Q: What does r2SCAN + SOC + Boltzmann transport with a constant relaxation time give for orthorhombic TaRhP [Pnma] (geometry optimized at the r²SCAN level, axis convention b < a < c) (remark: the same calculation in r2SCAN missed its lab check on Hall coefficients for a constant mean free path)?
A: The ordinary weak-field Hall coefficient at 295 K (negative if electron-like) (field along a) is -0.054 ×10⁻¹⁰ m³/C, the ordinary weak-field Hall coefficient at 295 K (negative if electron-like) (field along b) is -3.70 ×10⁻¹⁰ m³/C, the ordinary weak-field Hall coefficient at 295 K (negative if electron-like) (field along c) is -0.368 ×10⁻¹⁰ m³/C and the ordinary weak-field Hall coefficient at 295 K (negative if electron-like) (averaged over directions) is -1.37 ×10⁻¹⁰ m³/C.